compound & space group & theory & bulk modulus [GPa] \\
\hline
Ti3Cu3S8 & R-3m & DFT-r2SCAN & 96 \\
TaMo3Rh2Co2 & No. 42 & PET-OMat-S (machine-learned potential) & 239 \\
CsK2OCl & No. 127 & optB88-vdW & 23 \\
AlBPSb & No. 156 & DFT-PBEsol & 91 \\